First-principles data

Compound	Symmetry	Theory	Result
TiTa3C2	P3m1	SevenNet-0 (machine-learned potential)	volume 14 Å3/atom
LaSO	Cmce	PBEsol	E_f -2.7 eV per atom